DFT results

- one Ni adatom on freestanding perfect 1H-MoS₂ monolayer with the in-plane lattice expanded by 4% biaxially: r²SCAN+rVV10 (remark: not checked against measurements) activation energy for penetration of the sheet from the site where it lands 2.02 eV
- lone rhenium atom on a free-standing one-layer 1T-PtSe₂ membrane with one missing Se atom in the top face: r²SCAN+rVV10 (remark: not checked against measurements; from below, a trap on the path costs more to leave) penetration barrier from above, relative to the landing site 1.97 eV, bottom-to-top penetration barrier (Eb) from the as-landed adsorbed state 1.25 eV
- single In atom on freestanding pristine monolayer 1T-ZrS₂: RPBE on r²SCAN+rVV10 geometries (remark: not checked against measurements; may not be converged) activation energy for penetration of the sheet from the site where it lands 4.77 eV
- one hafnium atom on an unsupported 1H-phase MoS₂ monolayer with one sulfur vacancy on the upper side: RPBE on r²SCAN+rVV10 geometries (remark: not checked against measurements; from below, a trap on the path costs more to leave) penetration barrier from above, relative to the landing site 4.78 eV, bottom-to-top penetration barrier (Eb) from the as-landed adsorbed state 1.46 eV
- one Cu adatom on freestanding perfect 1H-MoS₂ monolayer with the in-plane lattice expanded by 6% biaxially: HSE06+rVV10 on r²SCAN+rVV10 geometries (remark: not checked against measurements) activation energy for penetration of the sheet from the site where it lands 2.05 eV
- one Au atom on free-standing monolayer h-BN with a four-atom hole (one N and its three neighbours): r²SCAN+rVV10 (remark: not checked against measurements; the atom falls into the opening, which then holds it; a hop in from further out wasn't calculated; leaving the opening costs more) activation energy for penetration of the sheet from the site where it lands 0.00 eV
- single Hf atom on freestanding pristine monolayer 1T-PtSe₂: RPBE on r²SCAN+rVV10 geometries (remark: not checked against measurements; may not be converged) activation energy for penetration of the sheet from the site where it lands 1.49 eV
- one Pb atom on free-standing pristine monolayer 1T-HfSe2: r²SCAN+rVV10 (remark: not checked against measurements; may not be converged; assumes that the spin changes freely) activation energy for penetration of the sheet from the site where it lands 4.09 eV
- V single atom on pristine 1H-phase NbS₂ monolayer, free-standing: RPBE on rev-vdW-DF2 geometries (remark: not checked against measurements) activation energy for penetration of the sheet from the site where it lands 2.65 eV
- isolated Zr atom on substrate-free 1H-MoS₂ single layer with a same-side S vacancy pair on nearest-neighbour sites of the upper face: RPBE on r²SCAN+rVV10 geometries (remark: not checked against measurements) penetration barrier from above, relative to the landing site 4.24 eV, bottom-to-top penetration barrier (Eb) from the as-landed adsorbed state 1.40 eV
- lone chromium atom on a free-standing one-layer 1T-ZrS₂ membrane with one missing S atom in the top face: rev-vdW-DF2 on r²SCAN+rVV10 geometries (remark: not checked against measurements) penetration barrier from above, relative to the landing site 2.53 eV, bottom-to-top penetration barrier (Eb) from the as-landed adsorbed state 2.39 eV
- lone platinum atom on a free-standing one-layer 1T-ZrS₂ membrane with one missing S atom in the top face: HSE06+rVV10 on r²SCAN+rVV10 geometries (remark: not checked against measurements) penetration barrier from above, relative to the landing site 2.50 eV, bottom-to-top penetration barrier (Eb) from the as-landed adsorbed state 1.06 eV
- isolated Ru atom on suspended defect-free single-layer h-BN, strained 2% biaxially in tension: r²SCAN+rVV10 (remark: not checked against measurements) activation energy for penetration of the sheet from the site where it lands 5.29 eV
- one Cr atom on free-standing graphene with a single C vacancy under 2% biaxial tensile strain: rev-vdW-DF2 on r²SCAN+rVV10 geometries (remark: not checked against measurements) activation energy for penetration of the sheet from the site where it lands 2.68 eV
- single Cu atom on freestanding 1H-NbS₂ monolayer with an S divacancy formed by removing the top and bottom S atoms of one column: r²SCAN+rVV10 on rev-vdW-DF2 geometries (remark: not checked against measurements; noisy, as this method makes the sheet falsely magnetic) activation energy for penetration of the sheet from the site where it lands 1.27 eV
- Mn single atom on pristine 1H-phase TaS₂ monolayer, free-standing: RPBE on rev-vdW-DF2 geometries (remark: not checked against measurements; assumes that the spin changes freely) activation energy for penetration of the sheet from the site where it lands 3.31 eV